compound  space group  theory  shear modulus μ [GPa]  E [GPa]
AlBCu2S4  #82  r2SCAN meta-GGA  50  129
Al5BiMg3Te9  #1  r2SCAN meta-GGA  17  42
NaO8Sb3  #14  r2SCAN meta-GGA  85  217
CuGeInS4  #82  r2SCAN+rVV10  27  68
Hf10RuSb5  #97  r2SCAN meta-GGA  61  159
O25Ti4W6  #63  r2SCAN meta-GGA  34  91
MgSrTe2  #14  r2SCAN+rVV10  12  30
AlMoTaW  #47  r2SCAN meta-GGA  123  313
CaCoCuGe2LaN2  #25  r2SCAN meta-GGA  56  144
Ga2KPt  #14  r2SCAN+rVV10  16  42
PdTi6Zn  #200  r2SCAN+rVV10  52  138
CsTe4Y3  #160  r2SCAN+rVV10  23  58